First-principles data

r²SCAN gives the Σ7 (321)[-111] symmetric tilt grain boundary in diamond-cubic Ge (remark: not checked against measurements) a W_sep of 1.81 J m⁻².
r2SCAN+rVV10//rev-vdW-DF2 gives the reaction MoOCl4* + Si* → MoOCl3* + SiCl* on Mo/Si-terminated tetragonal MoSi2(110) (remark: the same calculation in rev-vdW-DF2 missed its lab check; the barrier may be too low, as DFT didn't follow the whole path) an E_act vs. separately adsorbed reactants of 0.88 eV.
r²SCAN gives vanadium (V, which isn't a vacancy) on Ru's site next to a vacancy of Ru in hcp Ru in P63/mmc (in the lowest form on its migration path) (remark: a rival form or path lies close; the same calculation in PBEsol missed its lab check) an algebraically smallest eigenvalue of P_ij, the elastic dipole tensor (positive if the crystal expands) of -9.9 eV, a median of the three elastic dipole tensor eigenvalues (positive when the crystal tends to expand) of -9.2 eV and a maximum eigenvalue of the elastic dipole tensor P_ij (positive = expansive) of -9.0 eV.
r2SCAN + SOC + Boltzmann transport with a constant relaxation time gives Ir2 La1 Si2 in P4/nmm (r2SCAN-optimized geometry) (remark: the same calculation in r2SCAN missed its lab check on Hall coefficients for a constant mean free path; so anisotropic that a polycrystal's value can lie far from the mean) a weak-field ordinary Hall coefficient at 295 K with the magnetic field along the a axis of 4.95 ×10⁻¹⁰ m³/C, a R_H (ordinary, B → 0, B ∥ c, T = 295 K, negative if electron-like) of -0.625 ×10⁻¹⁰ m³/C and a direction-averaged ordinary low-field Hall coefficient R_H at 295 K (negative for electrons) of 3.09 ×10⁻¹⁰ m³/C.
r2SCAN-D4//ωB97X-D3(BJ) gives electron ionization of gaseous Nb(NH2)5 with neutral loss of Nb(NH2)4 to leave NH2⁺ and 2 free electrons (remark: not checked against measurements) a 0 K thermochemical threshold energy of 13.86 eV.
r2SCAN+rVV10 predicts that a freestanding (001)-oriented monoclinic Hf0.5Zr0.5O2 (P21/c) thin film with a thickness of 12 cation layers (interleaved Hf and Zr atomic planes, adsorbate-free) (remark: this method missed its lab check) has an expansion (+) or contraction (−) of the 1–2 cation layer spacing relative to bulk (numbering starts at the face with the higher vacuum level) of 1.6 %, an expansion (+) or contraction (−) of the 2–3 cation layer spacing relative to bulk (numbering starts at the face with the higher vacuum level) of 1.1 %, an expansion (+) or contraction (−) of the 3–4 cation layer spacing relative to bulk (numbering starts at the face with the higher vacuum level) of 0.6 %, an expansion (+) or contraction (−) of the 4–5 cation layer spacing relative to bulk (numbering starts at the face with the higher vacuum level) of 0.4 %, an expansion (+) or contraction (−) of the 5–6 cation layer spacing relative to bulk (numbering starts at the face with the higher vacuum level) of 0.3 % and an expansion (+) or contraction (−) of the 6–7 cation layer spacing relative to bulk (numbering starts at the face with the higher vacuum level) of 0.3 %.
transition-state theory on HSE06-D3(BJ)//r2SCAN+rVV10 predicts that GeH4 adsorbed on a-Si2N2O surface with 1.7 NH2 nm⁻², 3.4 OH nm⁻² and 3.4 NH nm⁻² (1.18 nm² surface unit cell) (remark: not checked against measurements; one patch of a glass that a learned potential made; the slab has a lower form) has a k_B T² d ln k_des/dT for molecular desorption at 250 °C of 0.24 eV, a log10[k_des,mol (s⁻¹)] at 150 °C of 11.4, a log10[k_des,mol (s⁻¹)] at 250 °C of 12.0, a log10[k_des,mol (s⁻¹)] at 350 °C of 12.3 and a log10[k_des,mol (s⁻¹)] at 450 °C of 12.5.
a mean-field microkinetic model on r2SCAN+rVV10//rev-vdW-DF2 (worse than guessing on published processes) predicts that molybdenum thermal ALD on the Mo(110) surface by alternating Mo(C6H6)2 and (CH3)3CNH2 pulses (doses: 10 Pa for 2 s then 100 Pa for 10 s, with 5 s purges) (remark: this model missed its lab check; the model has no sink for the precursor's carbon, so any that stays limits growth; no growth of Mo, with solid C favoured; that may be false, as this functional puts deposition too far uphill; may be a numerical spike) has a net growth per cycle (GPC) of Mo at 400 °C of 0.00 atoms/nm².
LAK on r2SCAN geometries predicts that P-doped Si3Ge (P-4m2, 0.694% of Si sites substituted, 2.5×10²⁰ cm⁻³) (ordered alloy, periodic array of neutral dopants, site beside 4 Si, at the undoped r2SCAN lattice, site symmetry -42m, no spin-orbit coupling) (remark: the same calculation in HSE06 missed its lab check; another form is close in energy, and other methods may prefer it) has an optical mass m_opt of the unperturbed host bands filled to the same electron concentration of 0.450 m_0 and an unscreened plasma energy of the undoped host in the rigid-band approximation at the same electron concentration of 0.877 eV.
HSE gives near-interface oxygen vacancy in a-HfO2/a-InGaZnO4 (2.6 Å into the amorphous InGaZnO4 from interface 2, total charge +2, reaction: H in the O vacancy + H on a nearby anion → the vacancy + H2) (remark: one path at one site in one model; the end was held apart, and is no minimum; the H2 is bound to the site; a doubtful saddle; no saddle lies above both ends; not checked against measurements) an activation energy of the reverse reaction of 0.00 eV.
a collision-limit estimate on ωB97M-V//PBE0-D3(BJ) predicts that the gas-phase reaction [Mo(OEt)4]2 → 2 Mo(OEt)4 (remark: not checked against measurements; a ground state's spin is unsure) has a log10 of an upper bound on the high-pressure rate constant in s⁻¹ at 200 °C of -0.6, a log10 of an upper bound on the high-pressure rate constant in s⁻¹ at 300 °C of 3.3 and a log10 of an upper bound on the high-pressure rate constant in s⁻¹ at 400 °C of 6.0.
ωB97M-V/SMD//B3LYP-D4 with no outer waters gives F⁻ binding to [In(H2O)6]³⁺ in water to give [InF(H2O)5]²⁺ and H2O (remark: this method missed its lab check; the method's mean absolute error on like measurements is 8.1 log units) a log₁₀ K_bind (25 °C) of 21.0 and a standard Gibbs free energy change for the reaction at 25 °C of -120.1 kJ mol⁻¹.
r2SCAN+rVV10//rev-vdW-DF2 gives CH3NCH2CHN(CH2)CH3 adsorbed on the Ni/Si-terminated NiSi(111) surface (remark: the same calculation in rev-vdW-DF2 missed its lab check) a ΔE_f (vs. CH4(g), NH3(g), H2(g)) of 4.00 eV.
RPBE predicts that Re on Ti's site in rock-salt TiC in Fm-3m (remark: not checked against measurements) has a relaxation volume ΔV_rel of -1.7 Å^3, a strain derivative of the formation energy under tensile biaxial strain in the (001) plane of 38 meV/% and a strain derivative of the defect formation energy under uniaxial tension along [100] of 15 meV/%.
r²SCAN gives a F interstitial neighboring an Al-on-Ga substitution (F_i–Al_Ga) in Ga1 N1 (charge +1, Cs symmetry, local vibrational mode: the 5th highest of 7, in a phonon gap) a fraction of the mode's kinetic energy on one N atom 1.53 Å from the defect F atom of 0.27, a fractional contribution to the mode kinetic energy from a N atom in the neighbourhood of the defect of 0.23, a mode kinetic energy fraction on the defect Al of 0.19 and a mode kinetic energy fraction on the defect F of 0.14.
PBE0-D3(BJ)//ωB97X-D3(BJ) predicts that the gas-phase ion-pair formation e⁻ + BH(NMe2)2 → B(NMe2)2⁺ + H⁻ + e⁻ (remark: not checked against measurements) has a 0 K thermochemical threshold energy of 8.74 eV.
ωB97M-V//r2SCAN+rVV10 gives the reaction H2O(g) → OH* + H* (dissociative adsorption; OH goes to the Al adatom and H to the N rest atom) at an adatom and the nearest rest atom (bare Al and bare N) on clean AlN(000-1)-2×2 with Al adatoms (1.00 nm² cell) (remark: not checked against measurements) an energy of adsorption before reaction, with negative values for bound states of -1.52 eV and a reaction energy relative to the separated reactants of -3.85 eV.
unimolecular rate theory on CCSD(T)//PBE0-D3(BJ) predicts that gaseous CH2NH (10 Pa partial pressure, N2 buffer gas at 100 Pa) (remark: the same calculation in ωB97M-V missed its lab check on main-group rates) has a log10 of the upper limit to the total single-step unimolecular decomposition rate in s⁻¹ at 100 °C of -38.1, a log10 of the upper limit to the total single-step unimolecular decomposition rate in s⁻¹ at 200 °C of -27.4, a log10 of the upper limit to the total single-step unimolecular decomposition rate in s⁻¹ at 300 °C of -20.5 and a log10 of the upper limit to the total single-step unimolecular decomposition rate in s⁻¹ at 400 °C of -15.6.
r²SCAN gives Al in Fm-3m (under equibiaxial tensile strain in the (100) plane, relaxed along the normal) an in-plane normal stress σ_[010] at σ_max (+ for tension) of 7.55 GPa, an in-plane normal stress component orthogonal to [010] at the stress maximum (positive if tensile) of 7.55 GPa, a min. Al-Al distance at max. stress (neighbors defined at zero strain) of 2.83 Å and a longest Al–Al bond length at peak stress (bonds as defined in the unstrained crystal) of 3.07 Å.
GGA-PBEsol gives C at the coincidence interface of Cu(111) with Ta-terminated trigonal Ta2N(0001) (one solute atom per 0.72 nm², matched at 13:9 surface cells, rotated by 13.9°, Ta2N strained by -1.2% and -1.2%) (remark: the same calculation in r2SCAN missed its lab check; an idealized interface, with no sites tried inside the Ta2N; the conductor would break within itself first) a change in ideal work of separation per segregant atom, Rice-Wang thermodynamic model, segregant on the Ta2N fracture surface (negative if embrittling) of -0.72 eV.
ωB97X-D3(BJ) gives gaseous CF3CH2OH⁻ (doublet, in loosely held pieces, anion of: 2,2,2-trifluoroethanol) (remark: the ion is at best metastable) a zero-point vibrational energy (ZPVE) of 1.369 eV.
LDA predicts that wurtzite GaN with substitutional Be (8.33% of cations) and substitutional O (8.33% of anions) (unstressed, disorder represented by a single Ga44Be4N44O4 quasirandom cell) (remark: not checked against measurements) has an ε_11^S (static, ⊥ c) of 10.13 and a static dielectric constant along c at fixed strain of 11.06.
rev-vdW-DF2 gives the reaction RhCp(CO)2* → Rh(cyclo[CCHCHCHCH])(CO)2* + H* on Rh(111) precovered with 5.1 H per nm² (1.57 nm² cell) a length of the breaking C-H bond in the transition state of 1.59 Å, an abs(ν_imag) at the TS, rigid slab of 775 cm⁻¹, a net adsorbate charge at the transition state from Bader analysis of -0.46 e and a zero-point energy correction to the forward activation energy of -0.24 eV.
scalar-relativistic LDA gives a pair of neutral Ge and Bi atoms in vacuum (lowest electronic state found, relative to the separated-atom limit) (remark: not checked against measurements; lacks spin-orbit coupling, which matters here) an E_int at R = 1.1 Å of 138.0 eV, an E_int at R = 1.2 Å of 87.16 eV, an E_int at R = 1.3 Å of 55.32 eV, an E_int at R = 1.4 Å of 34.89 eV, an E_int at R = 1.5 Å of 21.52 eV and an E_int at R = 1.6 Å of 12.64 eV.
r2SCAN+rVV10 predicts that wurtzite AlN co-doped with Ca (16.7% of cation sites) and Ti (16.7% of cation sites) ((0001) film, in-plane biaxial strain +1%, a single quasi-random Al32Ca8Ti8N48 configuration) has an effective CN of N of 3.5 and a mean bond distance of N to its bonded neighbours of 1.925 Å.
ωB97M-V/SMD//B3LYP-D4 gives the Si-N bond-breaking reaction in wet etching of silicon nitride (modeled as a Si(OH)3-NH2 cluster) by aqueous HF2⁻ with NH4⁺ (extra explicit H2O: 3, etchant: 1 mol/L, preassociated, mechanism: associative) (remark: this method missed its lab check; the change with temperature is unreliable; ωB97M-V's Si-N barriers are far below those from measured etch rates) an activation free energy at 80 °C (largest rise from the reactants or any earlier minimum) of 31.4 kJ mol⁻¹ and a log10 of the Eyring rate constant per bond (s⁻¹) at 80 °C and 1 M preassociated etchant of 8.2.
r2SCAN+rVV10//rev-vdW-DF2 gives the elementary step Al(CH3)2ClF* → Al(CH3)2Cl* + F* at the Al/Ir-terminated (110) surface of IrAl (remark: the same calculation in rev-vdW-DF2 missed its lab check) a forward barrier E_a,fwd, referenced to the adsorbed reactant of 1.10 eV.
r2SCAN on r2SCAN+rVV10 geometries predicts that an N atom (in C4H12HfN2; bonded to 2 C and Hf; one of 2 alike) of the adsorbed product of the step O-H* + O-Hf(NMe2)3* → (O)2Hf(NMe2)2* + HNMe2 (earlier: Hf(NMe2)4 binds at O-H and loses NMe2 as HNMe2) on hydroxylated hexagonal La2O3(0001) surface at a coverage of 10.0 OH nm⁻² (adsorbed at a surface density of 0.83 × 10¹⁴ per cm²) (remark: one of several forms of this termination; the surface is metastable, as it has a lower form; the product may have lower forms) has a Bader charge on N in the ground state of -1.33 e and a range of initial-state N 1s core-level shifts among like atoms (max − min) of 0.21 eV.
harmonic transition-state theory on RPBE//rev-vdW-DF2 predicts that the reaction CHCHCHCCH* → CHCCHCHC* + H* on Cu(111) has a log10(k_1/s⁻¹), forward step, T = 200 °C of 1.8, a log10(k_1/s⁻¹), forward step, T = 300 °C of 3.8, a log10(k_1/s⁻¹), forward step, T = 400 °C of 5.1 and a log10 of the reverse reaction rate per site in s⁻¹ at unit coverages and 300 °C of 7.7.
r2SCAN on r2SCAN+rVV10 geometries gives an F atom (in C5H2F6O2; bonded to C; one of 6 alike) of reacted hexafluoroacetylacetone (enol) (turned into C6H5F6O2 (with CH3 from the slab, on Si)) on (101)-oriented α-cristobalite SiO2 with surface concentrations of 2.4 × 10¹⁴ OSi(CH3)3/cm² and 2.4 × 10¹⁴ OH/cm² (adsorbed at a surface density of 0.61 × 10¹⁴ per cm²) (remark: one of several forms of this termination; other products may be lower) a Bader charge on F in the ground state of -0.66 e, a q_Bader(F) with the core hole (hole charge included) of 0.08 e, a Bader electrons gained by the adsorbate upon core-hole creation (overestimates the charge transfer) of 0.10 and a range of initial-state F 1s core-level shifts among like atoms (max − min) of 0.30 eV.
r²SCAN gives an O atom (bonded to 1 In, 1 Ga and 1 Zn; 2.74 Å from the defect) at interstitial H (charge +1; as a hydroxyl; nearest metals Zn at 2.5 Å, Ga at 2.5 Å, In at 2.6 Å, Ga at 2.7 Å and In at 2.8 Å) in In-Ga-Zn oxide (amorphous, 2:1:1 metal atomic ratio) (remark: not checked against measurements; a learned potential made the glass; without the cell's charged background, about 0.2 eV higher per unit of positive charge; with the core hole its sign may differ) an O 1s binding energy shift without final-state effects, relative to the O average in the defect-free film of 0.17 eV and an initial-state O 1s core-level shift (CLS) from the same atom's binding energy in the pristine structure of 0.03 eV.
HSE predicts that B2 Lu1 Os1 in Pnma (after r2SCAN structural relaxation, unit cell with b < a < c) has a mean Fermi velocity v_F of 3.00 ×10⁵ m/s.